Cu (Fm$\bar{3}$m, #225), brittle cleavage along a (111) sheet of Li solutes occupying Cu lattice sites, 4.52 Li per nm² or 1 per 4 primitive cells of the plane, neutral cell, cut between atomic planes 2.06 Å apart
functional: r²SCAN+rVV10 on r²SCAN geometries
remark: the same calculation in r2SCAN missed its lab check
change in relaxed cleavage energy per lithium atom (energy of segregation from the crystal to the cleaved surface, negative means embrittlement): -0.50 eV
relaxed (W$_{sep}$ − W$_{sep}$,pure)/W$_{sep}$,pure: -9.8 %

Rh (Fm$\bar{3}$m, #225), brittle cleavage along a (111) sheet of Li solutes occupying Rh lattice sites, 4.0 Li per nm² or 1 per 4 primitive cells of the plane, neutral cell, cut between atomic planes 2.19 Å apart
functional: DFT (r2SCAN)
remark: this method missed its lab check
change in relaxed cleavage energy per lithium atom (energy of segregation from the crystal to the cleaved surface, negative means embrittlement): -0.36 eV
relaxed (W$_{sep}$ − W$_{sep}$,pure)/W$_{sep}$,pure: -5.1 %

AlN (P6$_3$mc, #186), cleavage along a (10$\bar{1}$0) plane decorated with Li interstitials, wurtzite structure, 1.62 Li per nm² or 1 per 4 primitive cells of the plane, neutral cell, cut between atomic planes 1.79 Å apart, with Al and N outermost on both sides
functional: r²SCAN+rVV10 on r²SCAN geometries
remark: not checked against measurements; may depend on the slab's thickness
change in relaxed cleavage energy per lithium atom (energy of segregation from the crystal to the cleaved surface, negative means embrittlement): -4.83 eV
relaxed (W$_{sep}$ − W$_{sep}$,pure)/W$_{sep}$,pure: -23.9 %
relaxed work of separation W$_{sep}$ (both surfaces combined): 3.99 J m⁻²